First-principles data

With DFT-PBEsol, we obtain for NbSn₃S₈ (P-3m1, #164) (remark: doubtful: it includes the strain energy of another functional's geometry) an energy of mixing from SnS2 and NbS2 in the P-3m1 structure of 70.84 meV/atom.